crystal  symmetry  functional  depth of the opposite-spin VBM below the overall VBM [eV]  absolute difference between majority- and minority-spin CBM energies [eV]
Na2CuO4H4  Pna21  r2SCAN+U  0.92  0.91
NpAgCsCl6  Imma  r2SCAN+U  0.08  0.80
NaPuO3  Pnma  r2SCAN+U  1.04  0.98
Ti5La4Si4O22  C2/m  r2SCAN+U  0.25  0.03
SrAg2CuF6  P21/c  r2SCAN+U  0.02  0.19
TiMgBaF7  P21/c  r2SCAN+U  3.83  0.65
MnVP4O14  P1  r2SCAN+U  0.85  0.07
PbFe3C4O12  C2  r2SCAN+U  0.17  0.19
NpU3Rb2O12  C2/m  r2SCAN+U  0.29  0.01
UCdCaF8  I-4m2  r2SCAN+U  3.07  1.07
MnBaP2S8  P-3  DFT (r2SCAN)  0.06  0.68
CuEr2B4O10  P21/c  r2SCAN+U  0.12  3.36
HfVRhAl  F-43m  DFT (r2SCAN)  0.44  0.24
CoZnMg30O32  P4/mmm  r2SCAN+U  0.27  1.03
GdFe(CN)6·4H2O  Cmcm  r2SCAN+rVV10  0.57  3.36
Pb2MgPuO6  P21/c  r2SCAN+U  0.09  0.64